## Ba3 Na2 [I4/mmm]
r2SCAN+rVV10 results
density: 2.77 g/cm³
energy above competing phases: 23 meV/atom
cohesive energy: 1.78 eV/atom
states at Fermi level: 0.85 per eV per atom

## Cu2HgGeTe4 [I-4]
DFT-r2SCAN results
density: 6.57 g/cm³
energy above competing phases: 15 meV/atom
cohesive energy: 2.78 eV/atom
states at Fermi level: 0.04 per eV per atom
measured: Cu2HgGeTe4 (stannite, I-42m): density 6.783 g/cm³ (300 K, X-ray)

## As1 Pr1 Te1 [Pnma]
DFT-r2SCAN results
density: 6.79 g/cm³
energy above competing phases: -57 meV/atom

## C2 Ga1 Nb5 [Immm]
DFT-r2SCAN results
density: 7.99 g/cm³
energy above competing phases: 203 meV/atom
cohesive energy: 6.66 eV/atom
states at Fermi level: 0.34 per eV per atom

## Ag1 Ba2 In1 O4 [P4/mbm]
DFT-r2SCAN results
density: 6.28 g/cm³
energy above competing phases: 14 meV/atom
cohesive energy: 4.65 eV/atom

## Li2CaGeO4 (lithium calcium germanate) [I-42m]
DFT-r2SCAN results
density: 3.66 g/cm³
energy above competing phases: -15 meV/atom
cohesive energy: 5.01 eV/atom

## zircon-type ScPO4 [I41/amd]
DFT-r2SCAN results
density: 3.69 g/cm³
energy above competing phases: -151 meV/atom
cohesive energy: 6.29 eV/atom
measured: density 3.71 g/cm³ (pretulite, calculated from X-ray cell)

## Cu1 O4 Ru1 [Cmmm]
DFT-r2SCAN results
density: 6.29 g/cm³
energy above competing phases: 24 meV/atom
cohesive energy: 4.45 eV/atom
states at Fermi level: 0.12 per eV per atom